## face-centered cubic rhodium
PBEsol results
lattice constant a: 3.779 Å
density: 12.66 g/cm³
mean distance to the nearest neighbour: 2.672 Å
shortest distance between two atoms: 2.672 Å
expt.: a = 3.804 Å (cF4), density = 12.41 g/cm³ (ccp, 293 K)